Relaxed structures from a DFT study of Au on Ga's site at the As core of the perfect 60° dislocation in GaAs (F-43m)

They can include metastable forms and reference structures, such as a clean host or a free molecule. Learned potentials proposed many of the starting structures, and made any amorphous part.

The defect in the dipole's cell (As288AuGa287), relaxed in r2SCAN:
576
Lattice="18.9511 -19.7375 -0.8986 22.6495 19.7375 0.508 0 0 16.0337" pbc="T T T"
As 24.821 -0.433 -0.237
As 16.043 -3.766 0.026
As 23.015 -3.709 -0.002
Ga 18.293 -2.891 -0.04
Ga 25.32 -2.869 0.006
Ga 23.184 -6.171 0.132
As 20.646 -16.863 0.215
Ga 23.026 -16.025 0.209
As 23.192 -13.558 0.235
Ga 25.554 -12.761 0.248
As 25.61 -10.271 0.225
Ga 20.932 -9.454 0.218
As 20.879 -6.994 0.154
As 27.961 -6.918 0.2
Ga 16.271 -6.202 0.215
As 30.338 -3.432 0.185
Ga 16.125 -16.041 0.275
As 16.279 -13.589 0.334
Ga 18.583 -12.746 0.268
As 18.629 -10.291 0.266
Ga 27.956 -9.437 0.264
Ga 30.302 -5.989 0.268
Ga 14.088 -9.538 0.414
As 14.049 -7.131 0.449
Ga 11.633 -3.087 0.362
As 11.148 -0.705 0.352
As 11.786 -10.293 0.528
Ga 32.876 -2.736 0.496
Ga 9.469 -6.373 0.647
As 7.158 -7.054 0.746
As 40.423 -0.439 0.672
As 33.498 -0.315 0.743
Ga 35.91 0.447 0.7
As 9.451 -3.99 0.809
As 36.46 2.87 0.846
Ga 5.133 -2.847 0.921
Ga 32.137 3.97 1.016
Ga 34.444 7.04 0.973
As 5.708 -0.436 1.083
Ga 1.193 0.44 1.057
Ga 8.138 0.355 1.068
As 8.821 2.762 1.143
As 29.901 3.113 1.15
As 32.131 6.357 1.071
As 11.316 6.005 1.243
Ga 27.56 7.075 1.249
Ga 29.812 10.277 1.181
Ga 11.358 3.454 1.258
Ga 13.652 6.923 1.32
As 13.659 9.445 1.271
As 27.52 9.494 1.269
Ga 16.003 10.271 1.348
Ga 25.442 3.742 1.413
As 18.404 6.149 1.404
As 25.312 6.186 1.357
Ga 20.71 6.98 1.403
As 20.669 9.442 1.379
Ga 22.973 10.279 1.358
As 23.025 12.736 1.391
As 16.064 12.76 1.355
Ga 18.425 13.557 1.402
Ga 25.328 13.589 1.357
As 25.477 16.041 1.447
As 14.436 -0.549 1.512
As 16.248 2.83 1.451
As 23.206 2.859 1.5
Ga 18.55 3.682 1.484
As 18.62 16.021 1.465
Ga 20.995 16.862 1.476
Ga 16.665 0.379 1.645
As 21.353 -0.442 1.731
Ga 23.611 0.419 1.721
As 28.273 -0.356 1.769
As 19.5 -3.722 1.988
Ga 14.92 -2.937 2.035
Ga 21.779 -2.883 1.962
Ga 19.703 -6.174 2.149
As 26.608 -3.655 2.052
Ga 28.95 -2.768 2.116
Ga 30.266 0.905 2.068
Ga 19.537 -16.025 2.227
Ga 22.041 -12.734 2.239
As 22.098 -10.269 2.224
Ga 24.426 -9.45 2.218
As 17.428 -7.019 2.22
As 24.393 -6.975 2.151
Ga 26.719 -6.135 2.178
As 17.201 -16.888 2.266
As 19.713 -13.568 2.264
As 29.121 -10.315 2.288
Ga 17.49 -9.466 2.275
As 31.478 -6.884 2.304
Ga 15.19 -12.754 2.363
As 15.216 -10.326 2.402
Ga 12.874 -6.276 2.427
As 12.742 -3.864 2.378
Ga 33.855 -6.12 2.455
As 34.014 -3.635 2.508
Ga 10.642 -9.52 2.557
As 10.614 -7.122 2.623
Ga 36.45 -2.861 2.576
As 36.964 -0.43 2.694
Ga 39.347 0.418 2.684
Ga 6.074 -6.206 2.775
Ga 8.453 -3.088 2.848
Ga 32.567 0.732 2.793
As 6.152 -3.774 2.881
Ga 35.462 3.789 2.873
As 33.17 3.087 2.989
As 35.54 6.211 2.957
As 9.053 -0.72 3.085
As 2.266 -0.415 3.055
Ga 4.647 0.44 3.083
As 5.205 2.868 3.111
Ga 7.651 3.632 3.14
Ga 30.997 7.117 3.099
Ga 28.76 3.907 3.172
As 7.76 6.122 3.159
As 28.718 6.314 3.235
Ga 10.141 6.893 3.227
As 30.967 9.517 3.161
As 12.667 2.705 3.296
As 14.879 6.122 3.348
Ga 12.489 10.321 3.254
Ga 26.394 10.307 3.29
As 26.426 12.742 3.343
Ga 13.146 0.232 3.401
As 26.597 2.916 3.423
Ga 14.988 3.635 3.413
As 21.882 6.16 3.413
Ga 17.206 6.966 3.395
Ga 24.161 7.007 3.366
As 17.18 9.444 3.361
As 24.113 9.456 3.355
Ga 19.509 10.263 3.384
As 19.571 12.729 3.404
Ga 21.9 13.562 3.406
As 19.764 2.858 3.514
Ga 22.038 3.704 3.49
As 22.088 16.02 3.476
Ga 24.419 16.891 3.467
As 17.896 -0.447 3.696
Ga 20.156 0.41 3.698
Ga 27.041 0.5 3.719
As 24.82 -0.431 3.769
As 23.018 -3.708 3.993
Ga 18.335 -2.882 3.977
Ga 25.321 -2.868 4.007
Ga 23.185 -6.17 4.138
As 16.1 -3.76 4.053
As 20.644 -16.861 4.223
Ga 23.023 -16.022 4.217
As 23.191 -13.555 4.243
As 25.609 -10.266 4.233
Ga 20.934 -9.455 4.226
As 20.882 -6.994 4.16
As 27.961 -6.916 4.208
Ga 16.273 -6.199 4.222
As 30.337 -3.432 4.194
Ga 16.126 -16.047 4.288
Ga 25.553 -12.755 4.254
Ga 18.584 -12.746 4.277
As 18.632 -10.291 4.273
Ga 27.956 -9.435 4.272
Ga 30.302 -5.989 4.277
As 16.284 -13.597 4.351
Ga 14.074 -9.485 4.405
As 14.018 -7.062 4.412
Ga 11.647 -3.021 4.41
As 11.144 -0.644 4.381
As 11.787 -10.282 4.54
Ga 32.875 -2.736 4.506
Ga 9.479 -6.361 4.657
As 40.42 -0.44 4.679
Ga 35.91 0.448 4.712
As 7.167 -7.045 4.752
As 9.475 -3.979 4.8
As 33.498 -0.315 4.754
Ga 5.174 -2.855 4.913
As 36.459 2.87 4.858
Ga 32.138 3.975 5.025
Ga 34.446 7.049 4.984
As 5.707 -0.436 5.087
Ga 8.133 0.338 5.061
Ga 1.188 0.442 5.06
As 8.821 2.751 5.144
As 32.133 6.363 5.08
As 29.901 3.117 5.16
Ga 29.818 10.285 5.187
Ga 11.359 3.454 5.264
As 11.316 6.006 5.251
Ga 13.652 6.926 5.328
Ga 27.564 7.08 5.257
As 13.659 9.448 5.279
As 27.526 9.499 5.277
Ga 25.446 3.746 5.422
As 18.407 6.155 5.413
As 25.316 6.191 5.366
Ga 20.713 6.984 5.413
As 20.672 9.445 5.388
Ga 16.003 10.273 5.356
Ga 22.976 10.282 5.368
As 23.03 12.738 5.4
As 16.064 12.761 5.364
Ga 18.425 13.557 5.411
Ga 25.334 13.59 5.365
As 25.506 16.041 5.448
As 14.449 -0.54 5.522
As 16.254 2.837 5.46
As 23.212 2.864 5.509
Ga 18.556 3.689 5.493
As 18.617 16.021 5.476
Ga 20.991 16.861 5.489
As 21.367 -0.439 5.743
Ga 16.679 0.387 5.656
Ga 23.621 0.425 5.731
As 28.273 -0.354 5.777
As 19.545 -3.718 5.992
Ga 14.941 -2.927 6.037
Ga 21.812 -2.879 5.969
As 26.602 -3.653 6.061
Ga 28.947 -2.767 6.124
Ga 30.266 0.909 6.077
Ga 19.539 -16.025 6.236
Ga 22.043 -12.733 6.249
As 22.098 -10.268 6.233
Ga 24.426 -9.449 6.228
As 17.433 -7.021 6.222
As 24.392 -6.973 6.161
Ga 19.708 -6.173 6.154
Ga 26.718 -6.133 6.187
As 17.205 -16.892 6.277
As 19.715 -13.567 6.273
As 29.12 -10.313 6.296
Ga 17.492 -9.465 6.28
As 31.477 -6.884 6.313
Ga 15.185 -12.733 6.362
As 15.207 -10.299 6.391
Ga 12.881 -6.255 6.433
As 12.762 -3.842 6.393
Ga 33.854 -6.121 6.464
As 34.012 -3.636 6.518
Ga 10.645 -9.503 6.57
As 10.62 -7.103 6.639
Ga 36.448 -2.862 6.586
As 36.967 -0.432 6.703
Ga 39.351 0.415 6.695
Ga 6.083 -6.203 6.783
Ga 32.567 0.736 6.802
As 6.176 -3.773 6.889
Ga 8.48 -3.085 6.856
Ga 35.461 3.797 6.883
As 33.17 3.092 6.999
As 35.539 6.221 6.969
As 9.058 -0.712 7.082
As 2.257 -0.415 7.057
Ga 4.628 0.44 7.079
As 5.202 2.866 7.115
Ga 7.647 3.637 7.135
Ga 31 7.125 7.108
Ga 28.761 3.912 7.182
As 7.758 6.125 7.162
As 28.721 6.319 7.244
Ga 10.14 6.896 7.233
As 30.971 9.526 7.169
As 12.672 2.709 7.302
Ga 12.489 10.322 7.263
Ga 26.4 10.311 7.298
Ga 13.157 0.235 7.412
As 26.599 2.919 7.433
Ga 14.99 3.642 7.42
As 14.88 6.128 7.356
As 21.886 6.165 7.422
Ga 17.208 6.97 7.403
Ga 24.165 7.011 7.375
As 17.182 9.447 7.37
As 24.118 9.46 7.364
Ga 19.511 10.265 7.393
As 19.574 12.73 7.413
As 26.433 12.746 7.351
Ga 21.904 13.564 7.413
As 19.769 2.864 7.522
Ga 22.042 3.709 7.498
As 22.1 16.021 7.481
Ga 24.436 16.888 7.467
As 17.909 -0.442 7.706
Ga 20.165 0.417 7.706
Ga 27.043 0.503 7.73
As 24.823 -0.429 7.781
As 16.169 -3.762 8.018
As 23.018 -3.705 8.015
Ga 18.385 -2.874 7.972
Ga 25.322 -2.866 8.022
Ga 23.185 -6.168 8.148
As 20.647 -16.862 8.232
Ga 23.026 -16.025 8.225
As 25.609 -10.27 8.242
Ga 20.933 -9.453 8.234
As 20.881 -6.992 8.169
As 27.96 -6.916 8.217
Ga 16.284 -6.201 8.225
As 30.335 -3.431 8.202
Ga 16.126 -16.041 8.291
As 16.282 -13.589 8.348
As 23.193 -13.558 8.252
Ga 25.555 -12.761 8.264
Ga 18.585 -12.744 8.284
As 18.631 -10.289 8.28
Ga 27.955 -9.436 8.282
Ga 30.301 -5.989 8.286
Ga 14.078 -9.476 8.409
As 14.027 -7.054 8.414
Ga 11.692 -2.987 8.44
As 11.143 -0.62 8.394
Ga 32.874 -2.736 8.514
As 11.787 -10.263 8.557
Ga 9.489 -6.336 8.679
As 40.425 -0.441 8.69
Ga 35.911 0.447 8.718
As 7.178 -7.036 8.763
As 9.515 -3.95 8.826
As 33.499 -0.315 8.761
Ga 5.188 -2.862 8.921
As 36.461 2.87 8.863
Ga 8.081 0.367 9.014
Ga 32.14 3.981 9.035
Ga 34.445 7.065 8.996
As 5.682 -0.435 9.081
Ga 1.195 0.441 9.072
As 8.811 2.761 9.139
As 32.135 6.371 9.09
As 29.903 3.123 9.17
Ga 29.825 10.294 9.197
Ga 11.352 3.456 9.263
As 11.314 6.007 9.257
Ga 13.651 6.924 9.336
Ga 27.567 7.085 9.266
As 13.658 9.447 9.288
As 27.532 9.505 9.287
Ga 25.446 3.748 9.431
As 18.409 6.159 9.421
As 25.318 6.194 9.375
Ga 20.714 6.987 9.421
As 20.674 9.448 9.397
Ga 16.003 10.272 9.365
Ga 22.979 10.284 9.376
As 23.034 12.74 9.408
As 16.064 12.761 9.373
Ga 18.425 13.557 9.419
Ga 25.339 13.591 9.372
As 14.466 -0.539 9.522
As 16.256 2.846 9.467
As 23.211 2.864 9.519
Ga 18.558 3.694 9.501
As 18.62 16.021 9.482
As 25.515 16.042 9.456
Ga 20.995 16.861 9.493
Ga 16.684 0.4 9.659
Ga 23.618 0.425 9.742
As 21.363 -0.438 9.755
As 28.275 -0.352 9.786
As 19.524 -3.716 10.023
Ga 15.049 -2.924 9.991
Ga 21.798 -2.879 9.99
As 26.605 -3.652 10.073
Ga 28.948 -2.766 10.134
Ga 30.267 0.913 10.085
Ga 19.539 -16.025 10.244
As 22.097 -10.268 10.242
Ga 24.426 -9.45 10.236
As 17.433 -7.019 10.233
As 24.392 -6.973 10.17
Ga 19.707 -6.171 10.164
Ga 26.718 -6.133 10.197
As 17.203 -16.887 10.282
As 19.714 -13.566 10.281
Ga 22.043 -12.734 10.257
As 29.12 -10.316 10.305
Ga 17.493 -9.464 10.289
As 31.477 -6.884 10.321
Ga 15.188 -12.739 10.365
As 15.211 -10.308 10.389
Ga 12.906 -6.219 10.442
As 12.899 -3.805 10.361
Ga 33.854 -6.121 10.472
As 34.013 -3.635 10.525
Ga 10.65 -9.465 10.589
Ga 36.45 -2.861 10.592
As 10.635 -7.054 10.667
As 36.967 -0.431 10.71
Ga 39.351 0.418 10.702
Ga 6.08 -6.211 10.791
Ga 32.568 0.735 10.808
As 6.186 -3.789 10.902
Ga 8.494 -3.05 10.872
Ga 35.464 3.793 10.887
As 33.172 3.089 11.005
As 35.542 6.215 10.97
As 8.943 -0.653 11.05
As 2.269 -0.416 11.07
Ga 4.648 0.437 11.1
As 5.205 2.864 11.127
Ga 7.651 3.625 11.149
Ga 31.005 7.137 11.118
Ga 28.763 3.919 11.191
As 7.76 6.116 11.174
Ga 10.14 6.892 11.243
As 30.981 9.542 11.18
As 12.654 2.712 11.308
As 28.726 6.327 11.253
Ga 12.489 10.321 11.271
Ga 26.398 10.307 11.307
Ga 13.086 0.23 11.36
As 26.6 2.923 11.441
Ga 14.982 3.632 11.43
As 14.876 6.12 11.365
As 21.883 6.16 11.43
Ga 17.204 6.964 11.412
Ga 24.162 7.009 11.383
As 17.18 9.443 11.379
As 24.116 9.457 11.373
Ga 19.509 10.263 11.401
As 19.573 12.728 11.421
As 26.431 12.741 11.361
Ga 21.902 13.562 11.42
As 19.763 2.857 11.531
Ga 22.037 3.704 11.508
As 22.096 16.02 11.486
Ga 24.431 16.889 11.468
As 17.893 -0.449 11.715
Ga 20.152 0.41 11.718
Ga 27.043 0.505 11.738
As 24.823 -0.428 11.79
As 23.016 -3.706 12.026
Ga 18.34 -2.881 12.01
Ga 25.321 -2.866 12.032
As 16.109 -3.765 12.073
As 20.647 -16.862 12.24
Ga 23.027 -16.026 12.235
Ga 20.932 -9.453 12.243
As 20.879 -6.992 12.179
As 27.96 -6.918 12.225
Ga 16.283 -6.204 12.239
Ga 23.184 -6.169 12.158
As 30.337 -3.432 12.211
As 11.047 -0.709 12.212
Ga 16.126 -16.041 12.3
As 23.192 -13.558 12.261
Ga 25.555 -12.762 12.273
Ga 18.584 -12.744 12.293
As 18.629 -10.289 12.291
As 25.609 -10.271 12.25
Ga 27.955 -9.437 12.29
Ga 30.301 -5.989 12.294
As 16.281 -13.588 12.357
Ga 14.084 -9.501 12.408
As 14.034 -7.085 12.411
Au 11.693 -3.109 12.402
Ga 32.876 -2.736 12.522
As 11.79 -10.284 12.553
Ga 9.509 -6.262 12.71
As 40.425 -0.439 12.697
Ga 35.911 0.447 12.726
As 7.194 -7.009 12.779
As 33.499 -0.315 12.768
Ga 5.166 -2.862 12.914
As 36.461 2.87 12.871
As 9.419 -3.857 12.953
Ga 32.139 3.974 13.04
Ga 34.446 7.048 12.995
As 5.698 -0.445 13.11
Ga 1.196 0.441 13.08
Ga 8.115 0.351 13.09
As 32.134 6.362 13.096
As 8.822 2.754 13.162
As 29.902 3.116 13.175
Ga 29.836 10.311 13.207
Ga 11.355 3.453 13.283
As 11.315 6.005 13.269
Ga 13.651 6.923 13.346
Ga 27.57 7.092 13.274
As 13.658 9.446 13.296
As 27.539 9.516 13.295
Ga 25.446 3.75 13.439
As 18.399 6.141 13.429
As 25.32 6.197 13.382
Ga 20.706 6.976 13.429
As 20.668 9.439 13.405
Ga 16.003 10.272 13.373
Ga 22.973 10.278 13.383
As 23.027 12.735 13.415
As 16.064 12.761 13.381
Ga 18.425 13.557 13.427
Ga 25.331 13.588 13.379
As 14.382 -0.574 13.507
As 16.236 2.813 13.475
As 23.211 2.864 13.526
Ga 18.54 3.671 13.509
As 18.62 16.021 13.49
As 25.499 16.04 13.458
Ga 20.995 16.862 13.5
Ga 16.624 0.352 13.657
Ga 23.617 0.424 13.75
As 21.361 -0.44 13.762
As 28.273 -0.354 13.794
As 19.52 -3.72 14.035
Ga 14.833 -2.969 14.004
Ga 21.794 -2.88 14
As 26.605 -3.654 14.081
Ga 28.949 -2.768 14.142
Ga 30.267 0.907 14.093
As 22.097 -10.269 14.25
Ga 24.426 -9.451 14.244
As 17.429 -7.02 14.248
As 24.392 -6.975 14.178
Ga 19.704 -6.174 14.175
Ga 26.718 -6.135 14.205
As 17.202 -16.888 14.291
Ga 19.539 -16.025 14.253
As 19.713 -13.567 14.29
Ga 22.042 -12.734 14.265
As 29.12 -10.315 14.313
Ga 17.49 -9.466 14.301
As 31.478 -6.885 14.329
Ga 15.187 -12.739 14.376
As 15.208 -10.308 14.405
As 12.723 -4.066 14.434
Ga 12.92 -6.428 14.486
Ga 33.855 -6.121 14.48
As 34.015 -3.635 14.533
Ga 10.629 -9.536 14.58
Ga 36.451 -2.861 14.601
As 10.613 -7.142 14.654
As 36.967 -0.431 14.719
Ga 39.351 0.418 14.71
Ga 6.068 -6.21 14.805
Ga 32.568 0.734 14.816
As 6.092 -3.781 14.926
Ga 35.463 3.792 14.895
Ga 8.36 -3.036 14.965
As 33.171 3.088 15.013
As 35.541 6.214 14.978
As 9.04 -0.698 15.12
As 2.265 -0.416 15.081
Ga 4.641 0.435 15.112
As 5.205 2.863 15.135
Ga 30.993 7.109 15.123
Ga 7.652 3.628 15.163
Ga 28.758 3.905 15.196
As 7.76 6.118 15.183
As 30.958 9.508 15.188
As 12.658 2.693 15.323
As 28.714 6.31 15.261
Ga 10.14 6.893 15.252
Ga 12.489 10.321 15.279
Ga 26.393 10.305 15.314
Ga 13.131 0.216 15.417
As 26.595 2.914 15.449
Ga 14.98 3.626 15.437
As 14.875 6.116 15.373
As 21.88 6.156 15.438
Ga 17.203 6.961 15.419
Ga 24.159 7.005 15.39
As 17.179 9.44 15.386
As 24.112 9.454 15.38
Ga 19.508 10.261 15.409
As 19.571 12.727 15.429
As 26.42 12.74 15.369
Ga 21.9 13.562 15.429
As 19.757 2.851 15.538
Ga 22.032 3.699 15.514
As 22.094 16.02 15.495
Ga 24.429 16.889 15.479
As 17.873 -0.455 15.713
Ga 20.138 0.401 15.718
Ga 27.04 0.498 15.746
